At the r2SCAN level, CsVOCl4 (C2) shows a formation energy from the elements of -1.87 eV atom⁻¹.

At the WC level, rubidium potassium iodide (Rb2KI3) (P-3m1, No. 164) shows a formation energy from the elements of -1.64 eV atom⁻¹.

According to OFR2, silver indium antimonide (AgInSb) (P4/nmm, No. 129) has a formation energy from the elements of 0.05 eV atom⁻¹.

According to RPA@r2SCAN, Ti2GaN (R3m) has a formation energy from the elements of -1.19 eV atom⁻¹.

According to optB88-vdW, lithium silver zinc bromide (LiAgZnBr4) (I-4, No. 82) has a formation energy from the elements of -1.19 eV atom⁻¹.

According to PET-OMat-S (machine-learned potential), TiNiB (Cmcm) has a formation energy from the elements of -0.70 eV atom⁻¹.

At the r2SCAN level, lanthanum copper germanide (La2Cu3Ge) (Pmm2, No. 25) shows a formation energy from the elements of -0.42 eV atom⁻¹.

According to PBEsol, the Ca-Mg-La-Ag compound CaMgLaAg (F-43m, No. 216) has a formation energy from the elements of -0.15 eV atom⁻¹.

According to TPSS, La2AlSi (Amm2) (remark: doubtful: it includes the strain energy of another functional's geometry) has a formation energy from the elements of -0.58 eV atom⁻¹.

According to r2SCAN, the Cu-Au-Ga compound Cu3Au3Ga2 (Fmmm, No. 69) has a formation energy from the elements of -0.06 eV atom⁻¹.

According to r2SCAN, the Y-Sc-Hf-Ag compound YSc3Hf4Ag4 (Cm, No. 8) has a formation energy from the elements of -0.12 eV atom⁻¹.

According to LDA, ordered Zr0.5Hf0.5Ga3 (P4/mmm, No. 123) has a formation energy from the elements of -0.47 eV atom⁻¹.

At the SCAN level, the Ta-Mo-Co compound TaMoCo6 (P-6m2, No. 187) (remark: doubtful: it includes the strain energy of another functional's geometry) shows a formation energy from the elements of 0.00 eV atom⁻¹.

At the HSE06 level, calcium palladium oxide (CaPdO3) (R-3, No. 148) shows a formation energy from the elements of -1.47 eV atom⁻¹.

According to vdW-DF2, LiIrSSe (R3m) has a formation energy from the elements of -0.59 eV atom⁻¹.

At the optB86b-vdW level, the Sc-Zr-Cu compound ScZrCu6 (P4/mmm, No. 123) (remark: doubtful: it includes the strain energy of another functional's geometry) shows a formation energy from the elements of 0.03 eV atom⁻¹.

According to HSE06, B8P3As4Sb (Pm) has a formation energy from the elements of -0.15 eV atom⁻¹.

According to r2SCAN, the Mg-Y-Ir compound MgYIr4 (F-43m, No. 216) has a formation energy from the elements of -0.59 eV atom⁻¹.

According to r2SCAN+rVV10, hafnium tungsten molybdenum sulfide (HfWMo2S8) (C2, No. 5) has a formation energy from the elements of -1.10 eV atom⁻¹.

At the PBEsol level, the Hf-Zn-Ni-Al compound HfZnNiAl (P6_3mc, No. 186) shows a formation energy from the elements of -0.47 eV atom⁻¹.

According to r2SCAN+rVV10, titanium tungsten tantalum carbide (TiWTaC3) (P3m1, No. 156) has a formation energy from the elements of -0.60 eV atom⁻¹.

At the r2SCAN level, hafnium titanium aluminum carbide (Hf3TiAl2C2) (P3m1, No. 156) shows a formation energy from the elements of -0.78 eV atom⁻¹.

According to r2SCAN, ordered Al0.25Ga0.75S (C2, No. 5) has a formation energy from the elements of -0.75 eV atom⁻¹.

At the RPA@PBEsol level, copper silicide (CuSi2) (P4/mmm, No. 123) (remark: doubtful: it includes the strain energy of another functional's geometry) shows a formation energy from the elements of 0.32 eV atom⁻¹.